{"formula": "Ag2BaGeTe4", "sg": "No. 23", "xc": "HSE06", "computed band gap Eg [eV]": 0.00}
{"formula": "Ag2GeSeS2", "sg": "Cmc21", "xc": "r²SCAN", "formation energy from the elements [eV/atom]": -0.28}